First-principles data

| Formula | Space group | Case | Theory | Remark | ΔEf [eV per atom] |
|---|---|---|---|---|---|
| MgSc2Pd4Sn | R-3m | - | HSE06 | doubtful: it includes the strain energy of another functional's geometry | -1.03 |
| triclinic ordered ReS0.5Te1.5 | P-1 | ultrathin sheet, 1 layer | rVV10 | - | -0.08 |
| hexagonal LuCuAl | P-62m | - | PBEsol | - | -0.47 |
| monoclinic Cu2ZnIn2Se2S3 | Cm | - | AM05 | doubtful: it includes the strain energy of another functional's geometry | -0.48 |